Q: What does HSE give for the (010) facet of Rb<sub>2</sub>P<sub>2</sub>MnS<sub>6</sub> (#14) (slab thickness = 6.1 Å)?
A: The nearest-neighbor distance averaged over all atoms is 2.308 angstrom, the slab thickness between the outermost nuclei is 4.137 angstrom and the smallest interatomic separation is 2.013 angstrom.

Q: What does r²SCAN give for the (110) surface of MgScZr2 (Pmm2) (7.7 Å film)?
A: The nearest-neighbor distance averaged over all atoms is 3.062 angstrom, the slab thickness between the outermost nuclei is 5.255 angstrom and the smallest interatomic separation is 2.985 angstrom.

Q: What does GGA-PBEsol give for a (100) film of SrScHfPt2 (about 9 Å thick, with Ni for the outermost Pt)?
A: The nearest-neighbor distance averaged over all atoms is 2.630 angstrom, the height difference Δz between the highest and lowest atoms is 6.685 angstrom and the nearest-neighbour separation between a substitutional atom and the host film is 2.383 angstrom.

Q: What does r²SCAN give for the (010) facet of In<sub>3</sub>AgAu<sub>2</sub>YCa<sub>2</sub> (#38) (slab thickness = 13.5 Å)?
A: The nearest-neighbor distance averaged over all atoms is 2.917 angstrom, the slab thickness between the outermost nuclei is 12.16 angstrom and the smallest interatomic separation is 2.825 angstrom.

Q: What does HSE give for the (110) surface of Ba2Ta2O7 (C2/m) (12.4 Å film)?
A: The nearest-neighbor distance averaged over all atoms is 1.979 angstrom, the slab thickness between the outermost nuclei is 11.07 angstrom and the smallest interatomic separation is 1.814 angstrom.

Q: What does HSE give for the (100) facet of Zn<sub>3</sub>BeSe<sub>4</sub> (#121) (slab thickness = 11.0 Å)?
A: The nearest-neighbor distance averaged over all atoms is 2.283 angstrom, the slab thickness between the outermost nuclei is 11.59 angstrom and the smallest interatomic separation is 2.144 angstrom.

Q: What does GGA-PBEsol give for ordered Al<sub>0.5</sub>In<sub>0.5</sub>Sb (#38) (remark: doubtful: the cells may differ in a second way, such as a distortion that only some of them made, so their differences needn't come from the stated change)?
A: The nearest-neighbor distance averaged over all atoms is 2.829 angstrom.

Task: estimate the GGA-PBEsol result for the (10-10) facet of Mn<sub>2</sub>Hf (#194) (slab thickness = 4.2 Å).
Answer: nearest-neighbor distance averaged over all atoms 2.484 angstrom, slab thickness between the outermost nuclei 3.144 angstrom and smallest interatomic separation 2.306 angstrom

Q: What does r²SCAN give for the (110) facet of CuPt<sub>4</sub>Nb<sub>5</sub> (#123) (slab thickness = 7.9 Å)?
A: The nearest-neighbor distance averaged over all atoms is 2.723 angstrom, the slab thickness between the outermost nuclei is 6.050 angstrom and the smallest interatomic separation is 2.630 angstrom.

Q: What does r²SCAN give for the (10-10) surface of Zr3Pt2PdZn3 (P-62m) (6.2 Å film)?
A: The nearest-neighbor distance averaged over all atoms is 2.636 angstrom, the slab thickness between the outermost nuclei is 4.552 angstrom and the smallest interatomic separation is 2.552 angstrom.

Q: What does r²SCAN give for the (010) surface of Ta2Mo2C3 (C2/m) (7.7 Å film)?
A: The nearest-neighbor distance averaged over all atoms is 2.083 angstrom, the slab thickness between the outermost nuclei is 6.336 angstrom and the smallest interatomic separation is 2.013 angstrom.

Q: What does r²SCAN give for the (11-20) facet of ordered Sn<sub>0.5</sub>Ge<sub>0.5</sub>Se<sub>0.5</sub>Te<sub>0.5</sub> (#160) (slab thickness = 8.4 Å)?
A: The nearest-neighbor distance averaged over all atoms is 2.692 angstrom, the slab thickness between the outermost nuclei is 6.327 angstrom and the smallest interatomic separation is 2.633 angstrom.

Task: estimate the r²SCAN result for the (11-20) facet of AlAg<sub>3</sub> (#166) (slab thickness = 5.8 Å).
Answer: nearest-neighbor distance averaged over all atoms 2.701 angstrom, slab thickness between the outermost nuclei 4.198 angstrom and smallest interatomic separation 2.667 angstrom

Task: estimate the GGA-PBEsol result for the (100) surface of YFe2GeP (I4mm) (5.8 Å film) (remark: doubtful).
Answer: nearest-neighbor distance averaged over all atoms 2.346 angstrom, slab thickness between the outermost nuclei 4.249 angstrom and smallest interatomic separation 2.108 angstrom

Task: estimate the r²SCAN result for the (10-10) surface of VCu2 (P6/mmm) (7.2 Å film).
Answer: nearest-neighbor distance averaged over all atoms 2.390 angstrom, slab thickness between the outermost nuclei 5.973 angstrom and smallest interatomic separation 2.385 angstrom

Task: estimate the HSE result for the (11-20) facet of HfLa<sub>2</sub>MgO<sub>6</sub> (#148) (slab thickness = 11.4 Å).
Answer: nearest-neighbor distance averaged over all atoms 2.091 angstrom, slab thickness between the outermost nuclei 10.53 angstrom and smallest interatomic separation 1.942 angstrom